Calculated properties

Formula; Symmetry; System; Functional; Remark; Result
zinc-blende AlAs; F-43m; Cr on Al's site; r2SCAN; -; "Bader charge of the Cr atom in charge state +1 1.05 e; Bader charge of the Cr atom in charge state 0 1.04 e; Bader charge of the Cr atom in charge state -1 0.94 e"
GaP; -; Cr on the Ga site (CrGa); r2SCAN; -; "Bader charge of the Cr atom in charge state +1 1.13 e; Bader charge of the Cr atom in charge state 0 1.10 e; Bader charge of the Cr atom in charge state -1 1.00 e; Bader charge of the Cr atom in charge state -2 0.84 e"
tetragonal ZrO2; -; Cr on the Zr site (CrZr); r2SCAN; this charge state isn't settled; "Bader charge of the Cr atom in charge state +2 2.26 e; Bader charge of the Cr atom in charge state +1 2.17 e; Bader charge of the Cr atom in charge state 0 2.06 e; Bader charge of the Cr atom in charge state -1 1.88 e; Bader charge of the Cr atom in charge state -2 1.52 e; Bader charge of the Cr atom in charge state -4 1.49 e"